Computed values

Within HSE06 (partly with r²SCAN force constants) + T-matrix and Boltzmann transport, a Zr_Zn center in rhombohedral indium gallium zinc oxide (ZnInGaO4) (space group R3m, #160) (ordered model, q = +2, n_def = 1×10²⁰ cm⁻³, without phonon-carrier scattering) (remark: the same calculation in r2SCAN missed its lab check on dopants that give free carriers; the defect's scattering is probably a little low; the real, disordered material conducts heat much less well) is found to have a ⟨τph-def⁻¹⟩ at 0.5 THz of 0.015 ns⁻¹, a ⟨τph-def⁻¹⟩ at 1 THz of 0.22 ns⁻¹, a ⟨τph-def⁻¹⟩ at 1.5 THz of 1.3 ns⁻¹, a ⟨τph-def⁻¹⟩ at 2 THz of 6.9 ns⁻¹, a ⟨τph-def⁻¹⟩ at 3 THz of 50 ns⁻¹ and a ⟨τph-def⁻¹⟩ at 4 THz of 29 ns⁻¹.

Within LAK on r²SCAN geometries, an O atom (bonded to 2 In and 1 Ga; to 2 In, 1 Ga and 1 Zn without the defect; 3.53 Å from the defect) at interstitial H (charge -1; as H on metal; nearest metals In at 1.8 Å, In at 2.2 Å, Ga at 2.9 Å, In at 3.0 Å and Zn at 3.7 Å) in amorphous indium gallium zinc oxide with an atomic ratio of In:Ga:Zn = 3:1:1 (remark: such values missed their lab check; a learned potential made the glass; usually not the lowest form at this charge; includes a lasting rearrangement of the glass) is found to have a ¹⁷O NMR quadrupolar coupling parameter C_Q of 3.98 MHz.